DFT results

Within RPBE//rev-vdW-DF2, CH3/Ir(211) with 8.2 CH3 nm⁻² preadsorbed (1.09 nm² of surface per periodic cell) (remark: the same calculation in rev-vdW-DF2 missed its lab check on clean surfaces) is found to have an adsorbate binding energy (negative = attractive) of -0.48 eV and a change in E_ads with respect to the pristine surface (positive = less strongly bound) of 1.70 eV.

Within r2SCAN, an O atom (bonded to 1 In and 2 Ga; 3.63 Å from the defect) at interstitial H (charge +1; as a hydroxyl; nearest metals Ga at 2.4 Å, Ga at 2.5 Å, In at 3.0 Å, Ga at 3.2 Å and Ga at 3.3 Å) in amorphous In-Ga oxide (In:Ga = 1:2) (remark: not checked against measurements; a learned potential made the glass; includes a lasting rearrangement of the glass; without the cell's charged background, about 0.2 eV higher per unit of positive charge; with the core hole its sign may differ) is found to have an O 1s XPS binding energy shift (initial-state approximation) referenced to the mean of all O sites in the defect-free film of 0.32 eV and an initial-state contribution to the O 1s binding energy shift, referenced to the same atom with no defect present of 0.33 eV.

Within HSE06 + one-dimensional multiphonon theory, Cr replacing Sn (Cr_Sn) in rutile tin dioxide (total spin moment of 1 μB in the +1 charge state and 2 μB in the 0 charge state) (remark: the spin is unsure; other routes probably dominate; such values missed their lab check badly, and real capture can be far faster) is found to have a direct MPE electron capture cross section at 300 K (initial charge +1) of 2.2e-24 cm², a direct MPE electron capture cross section at 450 K (initial charge +1) of 1.6e-23 cm², a nonradiative electron capture coefficient at 300 K, direct multiphonon emission, for a center initially in charge state +1 of 5.5e-17 cm³/s, an E_a of the electron capture cross section around 300 K, defect initially in charge state +1 of 0.11 eV, a σ_p (direct multiphonon, 300 K, q = 0) of 1.3e-18 cm² and a σ_p (direct multiphonon, 150 K, q = 0) of 1.7e-18 cm².

An In atom (bonded to 6 O; 2.76 Å from the defect) at interstitial H (charge +1; as a hydroxyl; nearest metals In at 2.5 Å, In at 2.5 Å, In at 2.8 Å, In at 3.0 Å and In at 3.3 Å) in amorphous oxide with a metal composition of In:Ga:Zn = 4:1:1 was studied in r2SCAN (remark: such values missed their lab check, which had only other elements; a learned potential made the glass), where its ¹¹⁵In NQCC (C_Q) equals 188 MHz and its electric field gradient asymmetry parameter equals 0.72.

A Zn interstitial (Zn_i) in ferroelectric lithium tantalate (space group R3c, no. 161) was studied in DD-RSH-CAM (remark: a lower state may be missing; the guest may have taken a host atom's site; this method missed its lab check), where its (+2/+1) defect level below the bottom of the conduction band equals 0.62 eV.

a freestanding (100)-oriented film of rocksalt ZnO (Fm-3m, 8 cation layers thick) (2×2 supercell, 2 HF adsorbed on each surface per 36 Å² cell) was studied in one-shot HSE06 on r²SCAN+rVV10 orbitals and geometries (remark: not checked against measurements), where its surface energy per unit area (mean of both faces, relative to the crystal and free HF at 0 K) equals -0.56 J/m², its relative energy (bulk P63mc wurtzite plus free HF at 0 K set to zero) equals 177.4 meV per cation, its relative energy of the parent bulk structure with respect to wurtzite (P63mc) equals 256.7 meV per cation and its E_ads per HF on the clean slab (negative if exothermic) equals -1.377 eV.

Be replacing Si adjacent to B replacing Si (Be_Si–B_Si) in 4H-silicon carbide (4H polytype, charge 0, spin 1/2, on the hexagonal site of Si and the hexagonal site of Si, about C1 symmetry, nucleus: C with 1 Be at 1.82 Å and 3 Si at 1.86 to 1.87 Å, with the most spin) was studied in r²SCAN on HSE06 geometries (remark: the cell is far too small for this state; in a test radical the isotropic part was over 25% off the all-electron value), where its ¹³C isotropic hyperfine parameter a_iso equals 10.9 MHz and its ¹³C anisotropic hyperfine parameter b (A∥ = a + 2b) equals 7.70 MHz.

A Ga atom (with a share of the trapped electrons; neighbours O at 1.86, 1.87, 2.03 and 2.28 Å; nearest metal Ga at 2.40 Å; 3.0 Å from the defect) at interstitial H (charge -1; as a hydroxyl; nearest metals Ga at 2.3 Å, Ga at 2.3 Å, Ga at 2.4 Å, Ga at 2.5 Å and Ga at 2.9 Å) in amorphous Ga2O3 was studied in r²SCAN ΔSCF (remark: not checked against measurements; a learned potential made the glass; metals trap two of the electrons; includes a lasting rearrangement of the glass; without the cell's charged background, about 0.2 eV higher per unit of positive charge), where its XPS chemical shift ΔE_b of the Ga 2p level relative to its mean in the defect-free film equals -0.62 eV.

the intermediate in the aqueous cleavage of the Si-O bond of Si(OSiH3)(CH3)2-OSiH3 (a cluster model of a low-k organosilicate) by F⁻ (3 further explicit waters, etchant at 1 mol/L, associative path; at this point: adduct) was studied in B3LYP-D4/C-PCM, where its Si-O bond distance (bond to the leaving group) equals 1.773 Å, its internuclear separation R(Si–F) of the new bond equals 1.930 Å and its angle θ between the newly formed bond and the bond to the leaving group (LG) equals 174 degrees.

Cl on O's site in amorphous In-Ga oxide (In:Ga = 1:5) (mean over sites, Fermi level at the conduction band minimum, against ½Cl2 and ½O2) was studied in DD-PBE0 (remark: a learned potential made the glass; not checked against measurements), where its defect formation energy, q = +1 equals 2.96 eV.

Within RPBE at r²SCAN's lattice, Si replacing Ge adjacent to Hf replacing Ge (Si_Ge–Hf_Ge) in hexagonal germanium dioxide (q = 0, point group C1) is found to have an average distance between the defect Si atom and 4 neighboring O atoms of 1.639 Å.

The reaction B-N-H* + SiH2Cl2 → B-N-SiH2Cl* + HCl (next cycle's ligand exchange; following N-H* + BCl3 → N-BCl2* + HCl and then N-BCl2* + NH3 → N-BCl(NH2)* + HCl and then N-BCl(NH2)* + NH3 → N-B(NH2)2* + HCl; the grafted B is bonded to one NH of the surface) on β-Si3N4(0001) with 6.0 NH2 and 6.0 NH per nm² (1.50 nm² cell) was studied in HSE06-D3(BJ)//r²SCAN+rVV10 (remark: not checked against measurements), where its E_ads before reaction (negative = bound) equals -0.74 eV, its reaction energy from separated reactants to separated products equals 0.20 eV, its E(separated products) − E(separated reactants) at the best site found equals 0.08 eV, its energy change on going from infinitely separated reactants to surface-bound products, before any desorb equals -1.01 eV and its desorption energy of the gas-phase product equals 1.21 eV.

Rh(100) with adsorbed CHCCHCH(O)CC was studied in optB88-vdW//rev-vdW-DF2 (remark: the same calculation in rev-vdW-DF2 missed its lab check), where its formation energy w.r.t. CH4(g) + H2O(g) + H2(g) equals 6.66 eV.

Within r2SCAN, Zr at the Rh(111)‖3C-SiC(111) coincidence interface, SiC being Si-terminated (substituting for Rh 1.0 Å from the interface plane, one solute atom per 0.75 nm², matched at 4:3 surface cells, rotated by 30°, SiC strained by 0.7% and 0.7%) (remark: not checked against measurements; an idealized interface, with no sites tried inside the SiC) is found to have a solute binding energy relative to a substitutional site in bulk Rh, negative if bound of -0.31 eV.

Within r²SCAN+rVV10 on rescaled r²SCAN geometries, He bound to the Ru vacancy in ruthenium monosilicide (RuSi) (space group Pm-3m, no. 221) (He coordination: 8 Si + 6 Ru) (remark: not checked against measurements) is found to have a ZPE-uncorrected E_bind(He_i–vacancy) with attraction taken as positive of 4.40 eV and a He–vacancy binding energy (relative to interstitial He, positive for attraction, with r2SCAN ZPE correction) of 4.41 eV.

Within r2SCAN, diffusive transport of fluorine along the Rh(111)/TiN(111) coincidence interface (TiN terminated by Ti) (16:13 supercell match, relative rotation 13.9°, with the strain (-0.4% and -0.4%) applied to TiN) (remark: this method missed its lab check; an idealized interface) is found to have a sum of migration energy along [-101] and any defect formation energy of 1.90 eV, a sum of migration energy along [1-21] and any defect formation energy of 1.90 eV, an activation energy in the easiest direction minus the bulk value of -0.56 eV and a segregation-corrected activation energy difference, Q_gb + E_seg − Q_bulk (easiest direction) of -2.84 eV.